Computed values

Formula	Case	Functional	Remark	Result
unsupported (101) nanosheet comprising 3 cationic layers of orthorhombic Pbcn-Hf0.5Zr0.5O2	orientation given in the axes of a 4.9 × 5.7 × 5.2 Å cell, Hf planes alternating with Zr planes, both faces clean	r2SCAN+rVV10	not checked against measurements; the film left that phase as it relaxed, and what it became depends on the search	slab energy in excess of the bulk crystal divided by the total area of both surfaces 1.506 J m⁻²; E_rel (reference: bulk monoclinic P21/c) 1413.8 meV per cation; magnitude of the vacuum-level offset between the two faces 0.03 eV
free-standing ZrO2 slab (parent phase: polar orthorhombic Pca21, orientation: (001), cation layers: 6)	c as the polar axis, each termination takes up 2 HF per cell of area 27 Å², terminations named for their as-cleaved polarity	LDA on r2SCAN+rVV10 geometries	not checked against measurements; the film left that phase as it relaxed, and what it became depends on the search	surface excess energy per unit area relative to the parent crystal and gaseous HF at 0 K, averaged over both sides -1.280 J m⁻²; relative energy ΔE taking the bulk m-phase (P21/c) and isolated HF at 0 K as zero -315.3 meV per cation
rhombohedral HfO2 (111) slab model (space group R3, No. 146, 5 cation layers, no substrate)	indexed on a 5.1 × 5.1 × 5.1 Å cell, 1×2 cell, with 1 × (O²⁻ added on the positive face and O²⁻ taken off on the negative face) per 88 Å² cell, faces named by its polarization as cut	r2SCAN on r2SCAN+rVV10 geometries	not checked against measurements; the film left that phase as it relaxed, and what it became depends on the search	slab energy in excess of the bulk crystal divided by the total area of both surfaces 0.931 J m⁻²; E_rel (reference: bulk monoclinic P21/c) 459.6 meV per cation; E_vac(P+ face) − E_vac(P− face) 0.02 eV